With r2SCAN, we obtain for a free-standing 1 nm diameter [010] nanowire of NiSi (Pnma) (22 atoms per repeat, as Ni11Si11, in a competing spin state with moments of up to 0.1 μB that sum to 0.44 μB) a ΔE per 22-atom cell with respect to the non-spin-polarized state of -0.003 eV.